NaSr3SbO6 (R-3c) | r²SCAN | mean Bader basin volume (Na): 8.0 Å³ | mean Bader basin volume (Sr): 16.8 Å³ | mean Bader basin volume (Sb): 8.9 Å³ | mean Bader basin volume (O): 15.4 Å³
C10H5ClF2N2OS (P-1) | r2SCAN+rVV10 | mean Bader basin volume (C): 9.1 Å³ | mean Bader basin volume (H): 5.0 Å³ | mean Bader basin volume (O): 16.7 Å³ | mean Bader basin volume (N): 14.7 Å³ | mean Bader basin volume (S): 23.6 Å³ | mean Bader basin volume (Cl): 31.8 Å³
MgPd15In4 (P4/mmm) | r²SCAN | mean Bader basin volume (Mg): 5.4 Å³ | mean Bader basin volume (Pd): 16.9 Å³ | mean Bader basin volume (In): 14.5 Å³
RhPd8Zn2 (C2/m) | r²SCAN | mean Bader basin volume (Rh): 15.2 Å³ | mean Bader basin volume (Pd): 15.3 Å³ | mean Bader basin volume (Zn): 10.9 Å³
CdPa4O10 (I4/m) | r²SCAN | mean Bader basin volume (Cd): 13.7 Å³ | mean Bader basin volume (Pa): 15.6 Å³ | mean Bader basin volume (O): 12.3 Å³
HfTa6Mo2 (C2/m) | r²SCAN | mean Bader basin volume (Hf): 15.1 Å³ | mean Bader basin volume (Ta): 17.9 Å³ | mean Bader basin volume (Mo): 19.0 Å³
FeNiPt (Cc) | r²SCAN | mean Bader basin volume (Fe): 10.1 Å³ | mean Bader basin volume (Ni): 11.0 Å³ | mean Bader basin volume (Pt): 17.4 Å³
Rb3K3PbBr8 (R-3m) | r2SCAN+rVV10 | mean Bader basin volume (Rb): 29.2 Å³ | mean Bader basin volume (K): 22.3 Å³ | mean Bader basin volume (Pb): 25.5 Å³ | mean Bader basin volume (Br): 45.7 Å³
CoNi3 (Pmm2) | r²SCAN | mean Bader basin volume (Co): 10.4 Å³ | mean Bader basin volume (Ni): 10.6 Å³
Sc2MgAg (P4/mmm) | r²SCAN | mean Bader basin volume (Sc): 14.4 Å³ | mean Bader basin volume (Mg): 13.0 Å³ | mean Bader basin volume (Ag): 37.4 Å³
VFeRuIr (Pmmm) | r²SCAN | mean Bader basin volume (V): 8.9 Å³ | mean Bader basin volume (Fe): 10.2 Å³ | mean Bader basin volume (Ru): 15.6 Å³ | mean Bader basin volume (Ir): 18.1 Å³
Heusler YbAu2In | r²SCAN | mean Bader basin volume (Yb): 14.8 Å³ | mean Bader basin volume (Au): 24.8 Å³ | mean Bader basin volume (In): 19.3 Å³
V2CrRu3 (Cmmm) | r²SCAN | mean Bader basin volume (V): 9.2 Å³ | mean Bader basin volume (Cr): 10.1 Å³ | mean Bader basin volume (Ru): 17.4 Å³
YZrIrO6 (P-31c) | r²SCAN | mean Bader basin volume (Y): 12.8 Å³ | mean Bader basin volume (Zr): 10.1 Å³ | mean Bader basin volume (Ir): 11.3 Å³ | mean Bader basin volume (O): 13.9 Å³
ScHfIr4Si2 (Amm2) | r²SCAN | mean Bader basin volume (Sc): 9.8 Å³ | mean Bader basin volume (Hf): 12.3 Å³ | mean Bader basin volume (Ir): 20.3 Å³ | mean Bader basin volume (Si): 9.6 Å³
Ca3Cu2Sb3 (Cmcm) | r²SCAN | mean Bader basin volume (Ca): 15.0 Å³ | mean Bader basin volume (Cu): 18.7 Å³ | mean Bader basin volume (Sb): 37.7 Å³
Er5Si3 (P63/mcm) | r²SCAN | mean Bader basin volume (Er): 18.7 Å³ | mean Bader basin volume (Si): 31.0 Å³
MgAg5Zn6 (Immm) | r²SCAN | mean Bader basin volume (Mg): 6.0 Å³ | mean Bader basin volume (Ag): 18.7 Å³ | mean Bader basin volume (Zn): 14.8 Å³
LaPtSi2 (Cmcm) | r²SCAN | mean Bader basin volume (La): 21.1 Å³ | mean Bader basin volume (Pt): 24.3 Å³ | mean Bader basin volume (Si): 16.7 Å³
Ba3CaPd8 (R3m) | r²SCAN | mean Bader basin volume (Ba): 23.0 Å³ | mean Bader basin volume (Ca): 14.0 Å³ | mean Bader basin volume (Pd): 20.9 Å³
La2CuAl (P21/m) | r²SCAN | mean Bader basin volume (La): 27.9 Å³ | mean Bader basin volume (Cu): 28.3 Å³ | mean Bader basin volume (Al): 23.8 Å³
CaCu2O2 (I41/amd) | r²SCAN | mean Bader basin volume (Ca): 12.1 Å³ | mean Bader basin volume (Cu): 13.7 Å³ | mean Bader basin volume (O): 12.9 Å³
Y3Mg4Ni4 (Immm) | r²SCAN | mean Bader basin volume (Y): 17.4 Å³ | mean Bader basin volume (Mg): 7.7 Å³ | mean Bader basin volume (Ni): 32.5 Å³
Mg14SnSi (P-6m2) | r²SCAN | mean Bader basin volume (Mg): 12.0 Å³ | mean Bader basin volume (Sn): 53.9 Å³ | mean Bader basin volume (Si): 47.4 Å³